| formula | space group | method | remark | energy of formation [eV/atom] |
|---|---|---|---|---|
| Ce1 Ga6 Ir2 La1 | No. 38 | GGA-PBEsol | - | -0.64 |
| Ba1 Cu1 Zn1 | No. 187 | r²SCAN | - | -0.09 |
| Ga2TeSSe | Cc | LAK | doubtful: it includes the strain energy of another functional's geometry | -0.65 |
| Ba2 Ge1 Mg4 Si3 Sr2 | No. 107 | LDA | - | -0.54 |